First-principles data

HoY3Fe4Ge8O28 (P1) / DFT (PBEsol) / bulk modulus: 103 GPa
hexagonal La3HfSb5 (P6_3/mcm) / r2SCAN+rVV10 / bulk modulus: 66 GPa
CaVSi2O6 (C2/c) / r2SCAN+U / bulk modulus: 117 GPa
tetragonal Rb2NiO2 (I4/mmm) / r2SCAN+rVV10 / bulk modulus: 32 GPa
rhombohedral La2Th2C3 (R-3m) / r2SCAN meta-GGA / bulk modulus: 56 GPa
orthorhombic Tm3HfN4 (Cmmm) / r2SCAN meta-GGA / bulk modulus: 213 GPa
hexagonal LaPdP (P6_3/mmc) / r2SCAN meta-GGA / bulk modulus: 109 GPa
tetragonal La4Pd3Bi8 (P-4m2) / r2SCAN+rVV10 / bulk modulus: 63 GPa
monoclinic ordered CdSiSb1.5P0.5 (C2) / r2SCAN meta-GGA / bulk modulus: 57 GPa
Heusler Ni2ZrGa (Fm-3m) / r2SCAN+rVV10 / bulk modulus: 172 GPa
FeSi-type osmium monosilicide / r2SCAN meta-GGA / bulk modulus: 224 GPa
tetragonal NaMg4Pd5 (P4/mmm) / DFT (PBEsol) / bulk modulus: 82 GPa
rhombohedral Li2BaAu (R3m) / r2SCAN+rVV10 / bulk modulus: 26 GPa
Sc2Ni12P7 (P-6) / r2SCAN meta-GGA / bulk modulus: 195 GPa
βII-lithium iron silicate / r2SCAN+U / bulk modulus: 98 GPa
tetragonal Gd2Ru2In (P4/mbm) / r2SCAN meta-GGA / bulk modulus: 94 GPa